r²SCAN gives tetragonal silicon dioxide (SiO₂) (space group P4₁2₁2) (α-cristobalite type, shear plane (001), shear direction [010], other stresses relaxed to zero) (remark: past the peak, where the crystal may have given way) a normal strain εn across the shear plane at γ = 7% of 5.4 %.

r²SCAN predicts that cubic cobalt monoaluminide (CoAl) (space group Pm3̄m) (stretched equally in all directions within (110), thickness unconstrained) (remark: run without spin, though a magnetic state lies lower at the highest stress) has an ε⊥ at biaxial strain ε∥ = 12% of -7.2 %, an ε⊥ at biaxial strain ε∥ = 13.1% of -8.2 %, an ε⊥ at biaxial strain ε∥ = 14% of -9.1 %, an ε⊥ at biaxial strain ε∥ = 15% of -10.2 % and an ε⊥ at biaxial strain ε∥ = 16% of -11.4 %.

GGA-PBEsol predicts that cubic elemental iron (Fe) (space group Im3̄m) (pure shear stress on the (110) plane in the [001] direction) has a normal strain εn across the shear plane at γ = 1.4% of 0.0 %, a normal strain εn across the shear plane at γ = 3.5% of 0.3 %, a normal strain εn across the shear plane at γ = 7% of 1.0 %, a normal strain εn across the shear plane at γ = 10.5% of 2.2 %, a normal strain εn across the shear plane at γ = 14% of 3.7 % and a normal strain εn across the shear plane at γ = 17.5% of 5.1 %.

r²SCAN gives LiF (space group Fm-3m) (in shear on (111) along [11-2], other stresses relaxed) (remark: past the first instability in r2SCAN) a normal strain εn across the shear plane at γ = 42% of 10.7 %, a normal strain εn across the shear plane at γ = 45.5% of 12.0 % and a normal strain εn across the shear plane at γ = 49% of 13.3 %.

r²SCAN predicts that an ordered substitutional alloy with Si occupying 1/8 of the P sites in indium(III) phosphide (InP) (space group F4̄3m) (F4̄3m In₈P₇Si cell, zero net charge, (111)[112̄] shear deformation with all other strains free to relax) has a normal strain εn across the shear plane at γ = 21% of -0.8 %, a normal strain εn across the shear plane at γ = 24.5% of -1.0 %, a normal strain εn across the shear plane at γ = 28% of -1.3 %, a normal strain εn across the shear plane at γ = 31.5% of -1.6 %, a normal strain εn across the shear plane at γ = 35% of -2.0 % and a normal strain εn across the shear plane at γ = 38.5% of -2.3 %.

r²SCAN gives NbSi2 (space group P6222) (C40 structure, in shear on (11-20) along [0001], other stresses relaxed) (remark: past the first instability in r2SCAN) a normal strain εn across the shear plane at γ = 21% of 1.6 %, a normal strain εn across the shear plane at γ = 21.9% of 1.6 %, a normal strain εn across the shear plane at γ = 22.8% of 0.2 % and a normal strain εn across the shear plane at γ = 24.5% of -0.4 %.

r²SCAN gives cubic wolfram (W) (space group Pm3̄n) (A15-type, sheared along [110] on the (001) plane, remaining stresses relaxed to zero) a normal strain εn across the shear plane at γ = 21% of 0.8 % and a normal strain εn across the shear plane at γ = 24.5% of 1.0 %.

r²SCAN gives cubic boron monoarsenide (BAs) (space group F4̄3m) (stretched equally in all directions within (100), thickness unconstrained) an ε⊥ at biaxial strain ε∥ = 12% of -6.0 %, an ε⊥ at biaxial strain ε∥ = 14% of -7.4 %, an ε⊥ at biaxial strain ε∥ = 16% of -8.8 %, an ε⊥ at biaxial strain ε∥ = 18% of -10.4 %, an ε⊥ at biaxial strain ε∥ = 20% of -12.1 % and an ε⊥ at biaxial strain ε∥ = 22% of -14.2 %.